amorphous ternary oxide containing indium and gallium in a mole ratio of 1 to 1, 108 O atoms, melt-quench model no. 8, without defects / r²SCAN (remark: not checked against measurements; a learned potential made the glass) / standard deviation over atoms of the initial-state O 1s shift: 0.37 eV / lowest initial-state O 1s binding-energy shift (relative to their mean): -0.91 eV / highest initial-state O 1s binding-energy shift (relative to their mean): 0.91 eV
amorphous ZrO2 between Pt(111) electrodes, mean line of the regular O atoms 3 to 5.5 Å from the metal in the amorphous ZrO2 in a stack / PBEsol on r²SCAN geometries (remark: one small model of the interface) / standard deviation over atoms of the initial-state O 1s shift: 0.20 eV
amorphous ternary oxide containing gallium and zinc in a mole ratio of 1 to 1, 90 O atoms, melt-quench model no. 8, without defects / r²SCAN (remark: not checked against measurements; a learned potential made the glass) / standard deviation over atoms of the initial-state O 1s shift: 0.41 eV / lowest initial-state O 1s binding-energy shift (relative to their mean): -1.04 eV / highest initial-state O 1s binding-energy shift (relative to their mean): 1.09 eV
In-Ga-Zn oxide (amorphous, 2:1:3 metal atomic ratio), 90 O atoms, melt-quench model no. 5, without defects / r²SCAN (remark: not checked against measurements; a learned potential made the glass) / standard deviation over atoms of the initial-state O 1s shift: 0.32 eV / lowest initial-state O 1s binding-energy shift (relative to their mean): -0.75 eV / highest initial-state O 1s binding-energy shift (relative to their mean): 0.69 eV